Within PBEsol, Si-site Mn in cobalt monosilicide (CoSi) (P213, no. 198) is found to have an on-site magnetic moment of the Mn point defect, component along the net moment of the supercell of 3.00 Bohr magnetons.
Within optB88-vdW//rev-vdW-DF2, the H*-assisted removal of one ligand from Ir(acac)2* as Hacac* to leave Ir(acac)* on Ir(211) (Hacac: acetylacetone (enol), acac: acetylacetonate) (remark: the same calculation in rev-vdW-DF2 missed its lab check; the path may rise further; a lower path, on which other bonds change too, may exist; the barrier may be far too high, as the path may not begin at the reactant's lowest pose; only an estimate, as no saddle converged) is found to have an Ea relative to separately adsorbed reactants of 2.01 eV.
Within r2SCAN, a free-standing 0.44 nm thick (101) film of Al3Ti (I4/mmm) (D022 structure, 5 atomic layers, both faces Al-terminated and cut 0.87 Å above the next Al layer) (remark: not checked against measurements; magnetic here, unlike the bulk, perhaps spuriously) is found to have an E − E_bulk per atom (0 K, μ of excess atoms set to that of metallic Al) of 0.752 eV/atom and an excess energy per unit nominal surface area at 0 K with metallic aluminum as the reference for surplus atoms of 1.68 J/m².
A Ga atom (neighbours O at 1.81, 1.85 and 1.91 Å; H at 1.60 Å; nearest metal Ga at 2.89 Å; 1.6 Å from the defect) at an O vacancy holding one H (charge +1; as H on metal; the missing O was bonded to 1 In and 2 Ga; nearest metals Ga at 1.8 Å, In at 2.0 Å, Ga at 2.7 Å, Ga at 3.0 Å and In at 3.2 Å) in amorphous ternary oxide containing indium and gallium in a mole ratio of 1 to 1 was studied in LAK on r2SCAN geometries (remark: such values missed their lab check; a learned potential made the glass), where its nuclear quadrupole coupling constant C_Q of ⁷¹Ga equals -17.1 MHz and its EFG asymmetry parameter η equals 0.50.
Within PBEsol on r2SCAN geometries, an extra Mo atom in organosilicate glass (SiCOH) whose bridges are one-quarter CH2 (charge state q = +1, electron chemical potential at midgap, average over the cells' most stable sites) (remark: not checked against measurements; the glass is a bond-switching model) is found to have a solution energy relative to bulk Mo of 5.53 eV and a solution energy relative to a free Mo atom of -1.59 eV.
Within HSE06 on r2SCAN geometries, an O atom (bonded to 1 In and 3 Zn; 2.85 Å from the defect) at an O vacancy holding one H (charge -1; as H on metal; the missing O was bonded to 4 Zn; nearest metals Zn at 1.3 Å, Zn at 1.7 Å, Zn at 1.7 Å, Zn at 2.8 Å and In at 3.3 Å) in amorphous In-Zn oxide (In:Zn = 1:3) (remark: such values missed their lab check; a learned potential made the glass; it may ionize in a larger cell; metals trap two of the electrons, and in HSE06 such forms are almost never as stable as charge +1; includes a lasting rearrangement of the glass) is found to have a ¹⁷O quadrupolar coupling constant C_Q of 2.44 MHz.
Ti-site-substituted CaTiO3 in the perovskite structure (1 Sn per 8 f.u.) (zero applied stress) was studied in HSE06 on r2SCAN+rVV10 geometries (remark: not checked against measurements), where its E_form from 0.875 perovskite-type CaTiO3 and 0.125 perovskite-type CaSnO3 equals 20.8 meV per formula unit.
t-ZrO2 (P42/nmc) with 6.25% N on the anion sites and 3.12% compensating O vacancies (per O site) (unstrained Zr32O58N4 supercell) was studied in r2SCAN+rVV10 (remark: this method missed its lab check; the polar phase is strongly distorted; a more distorted form of the stress-free polar phase is lower), where its relative energy (polar Pca2_1 phase = 0) equals -23.5 meV per formula unit.
The initial uptake of (diisopropylamino)silane after the inhibitor aniline (100 Pa; a layer with a one-molecule gap in each cell wherever it stays) on bare Ru(0001) versus amorphous SiO2 with 4.1 OH per nm² (precursor at 10 Pa) was studied in transition-state theory on rev-vdW-DF2//r2SCAN+rVV10 (no better than guessing on published processes) (remark: this method missed its lab check on sticking probabilities; first steps on ideal surfaces, not a film's selectivity; one patch of a glass that a learned potential made; the reference surface relaxed to a lower form; the slab has a lower form; this approach missed its lab check on selectivity; uptake on Ru(0001) may be too high), where its log10 of the uptake rate ratio of Ru(0001) to SiO2 at 150 °C equals 0.1, its log10 of the uptake rate ratio of Ru(0001) to SiO2 at 250 °C equals 1.0 and its log10 of the uptake rate ratio of Ru(0001) to SiO2 at 350 °C equals 1.9.
the reaction Rh(CH3)(CO)2* → Rh(CO)2* + CH3* on Rh(111) was studied in rev-vdW-DF2 (remark: this method missed its lab check), where its forward barrier Ea,fwd, referenced to the adsorbed reactant equals 0.27 eV.
The reaction SiH2(g) + Cl* → SiH2Cl* (insertion in a surface bond) at a surface Ge atom next to Si on Cl-covered Si(001)-2×1 (2.36 nm² cell) was studied in transition-state theory on HSE06-D3(BJ)//r2SCAN+rVV10 (remark: not checked against measurements; a higher saddle may lie on the way; a lower path may exist; a structure isn't fully relaxed), where its log rate (base 10, s⁻¹ per free site) with the gas at 1 Torr as the initial state, at 1000 °C equals 4.7.
Within harmonic transition-state theory on optB88-vdW//rev-vdW-DF2, the reaction Pt(PF3)2* → Pt(PF3)* + PF3* on Si-terminated PtSi(011) (axes b < a < c) (remark: the same calculation in rev-vdW-DF2 missed its lab check on barriers) is found to have a decadic logarithm of the forward rate coefficient in s⁻¹ at 200 °C of 4.1, a decadic logarithm of the forward rate coefficient in s⁻¹ at 300 °C of 5.6, a decadic logarithm of the forward rate coefficient in s⁻¹ at 400 °C of 6.7 and a log10 of the reverse reaction rate per site in s⁻¹ at unit coverages and 300 °C of 11.4.
The 24 Ga atoms in low-density a-InGaZnO4 model with ρ = 4.75 g·cm⁻³ (defect-free, melt-quenched sample 3) was studied in LAK on r2SCAN geometries (remark: such values missed their lab check; a learned potential made the glass), where its average magnitude of the ⁷¹Ga quadrupole coupling constant C_Q over all Ga atoms equals 16.3 MHz and its mean absolute value of C_Q (eQV_zz/h) for ⁷¹Ga in the 23 GaO4 units equals 16.3 MHz.
Within r2SCAN, Ga-site Mn in β-gallia (C2/m, no. 12) (6-fold O-coordinated Ga site, mean distance 2.00 Å, total magnetic moment 4 μB for q = 0 and 5 μB for q = -1) (remark: this method missed its lab check) is found to have a trap level Et − Ev (0/1−) of 2.87 eV and a trap depth Ec − Et (0/1−) of 0.15 eV.
Within scalar-relativistic ωB97M-V, an isolated neutral Sc–Os atom pair (lowest electronic state found, head-on collision, vs. center-of-mass energy) (remark: not checked against measurements) is found to have a minimum approach distance at an energy of 300 eV of 0.842 Å, a minimum approach distance at an energy of 1000 eV of 0.624 Å and a minimum approach distance at an energy of 3000 eV of 0.4449 Å.
Within LAK on r2SCAN geometries, an O atom (neighbours Ga at 1.88 Å (which has 5 O), Zn at 2.00 Å (4 O), In at 2.12 Å (6 O); 2.57 Å from the defect) at an O vacancy holding two H (charge +1; as two H on metals; the missing O was bonded to 4 Zn; nearest metals Zn at 1.8 Å, Zn at 1.9 Å, Zn at 1.9 Å, Zn at 2.1 Å and Ga at 3.5 Å) in amorphous In-Ga-Zn oxide (In:Ga:Zn = 5:1:6) (remark: a learned potential made the glass; the structure isn't a minimum in HSE06; this form is never the stable one in HSE06) is found to have a local s spin magnetization inside the PAW sphere of 0.002 electrons and a spin-up minus spin-down p occupancy of the atom's PAW sphere of 0.062 electrons.
Within rev-vdW-DF2 on r2SCAN+rVV10 geometries, the reaction Si-O + HF → Si-F + H-O of one molecule with one Si-O bond in normal-density SiO2 continuous random network generated by bond switching (for one representative 1.62 Å Si–O bond, attacked Si coordinated by 4 O, leaving O by 2 Si, Si–O–Si angle 157°) (remark: not checked against measurements; the glass is a bond-switching model) is found to have a pre-reactive complex energy relative to the separated reactants (free molecule and empty glass) of -0.25 eV.
A substitutional Ti atom in diamond cubic elemental silicon (Fd-3m, no. 227) (charge -1, spin 1/2, about D2d symmetry, nucleus: Si with 4 Si at 2.34 to 2.36 Å, 3.87 Å from the atom with the most spin, mean of 4 alike) was studied in r2SCAN on HSE06 geometries (remark: sensitive to the k-mesh; the isotropic part lacks core polarization), where its ²⁹Si isotropic hyperfine coupling constant equals -0.02 MHz and its axial component b of the ²⁹Si hyperfine tensor (A∥ = a + 2b) equals -0.09 MHz.
Within scalar-relativistic CCSD(T), an isolated neutral Mg–Hf atom pair (lowest-energy state found, classical scattering from the repulsive branch, as a function of c.m. collision energy) (remark: not checked against measurements; less sure, as one determinant describes the pair poorly) is found to have a cross section for momentum transfer at an energy of 100 eV of 3.84 Å², a cross section for momentum transfer at an energy of 300 eV of 2.21 Å², a cross section for momentum transfer at an energy of 1000 eV of 1.12 Å² and a cross section for momentum transfer at an energy of 3000 eV of 0.566 Å².
Within r2SCAN-D4//PBE0-D3(BJ), the gas-phase reaction Ga(Me-amd)3 + H2O → Ga(OH)(Me-amd)2 + HMe-amd (Me-amd: N,N'-dimethylacetamidinato) (remark: not checked against measurements; the saddle lies below the separated products; the reactants first form a complex; the barrier from the reactants' complex may be much higher) is found to have a one-step enthalpic barrier at 298 K, measured from the isolated reactants of -59.7 kJ/mol.
O2 on the (10-11) surface of ruthenium was studied in rev-vdW-DF2 (remark: this method missed its lab check on binding energies; some starts fell apart, so it may be short-lived), where its ΔG_ads (harmonic approximation, 200 °C, 10 Pa) equals -1.25 eV, its ΔG_ads (harmonic approximation, 300 °C, 10 Pa) equals -1.01 eV and its ΔG_ads (harmonic approximation, 400 °C, 10 Pa) equals -0.77 eV.
gaseous Nb(NtBu)Cl (name: (tert-butylimido)chloroniobium) was studied in ωB97M-V//ωB97X-D3(BJ) (remark: a ground state's spin is unsure; spin-contaminated), where its energy change of the anion on relaxation from the neutral geometry equals -0.33 eV.
A Cl atom (bonded to 2 Ru and Al of the surface; one of 3 alike) of reacted GeCl4 (split into ClGe (on Ru) and 3 × Cl (on Al and Ru)) on clean (110)-oriented RuAl surface (1.00 nm⁻² coverage) was studied in r2SCAN on r2SCAN+rVV10 geometries (remark: other products may be lower), where its net Bader charge of the chlorine atom in the ground state equals -0.61 e, its Bader charge on Cl in the core-hole state, including the charge of the hole equals -0.10 e, its adsorbate Bader electron gain in the core-hole state (overstates charge transfer) equals 0.62 and its range of initial-state Cl 2p3/2 core-level shifts among like atoms (max − min) equals 0.10 eV.
A C atom (bonded to 3 H and N; one of 6 alike) of gaseous (cyclopentadienyl)tris(dimethylamido)titanium (TiCp(NMe2)3) (single molecule in vacuum) was studied in r2SCAN ΔSCF on r2SCAN+rVV10 geometries, where its C 1s photoelectron peak position on a vacuum-referenced binding-energy scale calibrated with one experimental line equals 290.66 eV, its C 1s chemical shift referenced to the carbon atom bonded to 4 H in the free CH4 molecule equals -0.18 eV, its C 1s BE shift, initial-state part (reference: C bonded to 4 H in gas-phase CH4) equals 0.85 eV and its final-state effect on the C 1s core-electron binding energy shift from C bonded to 4 H in gaseous CH4 equals -1.03 eV.
Within PBEsol ΔSCF on r2SCAN+rVV10 geometries, a C atom (bonded to 3 H and C; one of 2 alike) of intact adsorbed acetylacetone (enol) on hydroxylated m-HfO2(-111) with terminal and bridging OH coverages of 2.3 and 2.3 nm⁻² (0.76 nm⁻² coverage) (remark: not checked against measurements; at best metastable, as a reacted form is lower; a bond of the surface opens) is found to have a C 1s CLS (zero at C attached to 3 H and C in gas-phase acacH, with a heavy-atom bond length of 1.49 Å) of -1.55 eV.
gaseous SiMe(NC4H8) (name: methyl(pyrrolidino)silicon) was studied in ωB97X-D3(BJ), where its Hirshfeld charge of the silicon atom equals 0.15 e, its Hirshfeld charge on the CH₃ ligand equals -0.12 e and its Hirshfeld charge on the pyrrolidino ligand equals -0.03 e.
Within HISS, a substitutional Au atom in diamond-cubic germanium (Fd-3m, no. 227) (total magnetic moment 0 μB for q = +1 and 1 μB for q = 0) (remark: the spin is unsure; such barriers missed their lab check, and real ones can be far lower) is found to have a Marcus barrier for hole capture in charge state 0 of 0.01 eV.
the gas-phase ion-pair formation e⁻ + ZnEt(NEt2) → ZnEt⁻ + NEt2⁺ (rearranged) + e⁻ was studied in B2GP-PLYP-D3(BJ)//ωB97X-D3(BJ) (remark: not checked against measurements), where its thermochemical threshold at 0 K equals 7.38 eV.
Within r2SCAN, wurtzite Al0.75Sc0.25N with Mg on 18.8% of the cation sites and compensating vacancies on 6.25% of the N sites (zero external stress, random alloy modelled by one Al27Sc12Mg9N45 SQS) is found to have a low-frequency dielectric constant for E ⊥ c, clamped cell of 9.31 and an εzz (static, z ∥ c) at constant strain of 16.08.
hydrogen interstitial close to the amorphous HfO2/amorphous In3GaZn2O8 interface (depth 2.9 Å in a-HfO2 from interface 2, 1 O bonds at charge +1, 2 Hf + 1 Zn bonds at charge -1, Fermi level at the a-In3GaZn2O8 valence-band maximum, referenced to H2 molecules) was studied in HISS (remark: one site in one model; its depth differs with its charge; not checked against measurements), where its formation energy of the defect with charge q = -1 equals 4.73 eV.
Within B3LYP-D4/C-PCM, the second transition state in the aqueous cleavage of the Si-O bond of Si(NH2)3-OSiH3 (a cluster model of silicon oxynitride) by F⁻ (3 further explicit waters, etchant at 1 mol/L, associative path; at this point: Si-O breaks) is found to have a Si–O_LG distance (LG: leaving group) of 2.714 Å and an imaginary frequency magnitude of 99 cm-1.
Within HISS, a-HfO2/a-InGaZn4O7 interface with a nearby oxygen vacancy (distance to interface 2 = 6.6 Å, in a-InGaZn4O7, nearest neighbors 1 × Ga, 1 × In, 2 × Zn) (remark: one site in one model; a lower structure may be missing; the same calculation in HSE06 missed its lab check) is found to have a disproportionation energy U_eff for 2 D^q → D^(q+1) + D^(q−1), q = +1 of -1.08 eV.